Computed values

## ordered BeZn1.5Cd0.5SeSTe (P1)
HSE results
formation energy: -0.74 eV/atom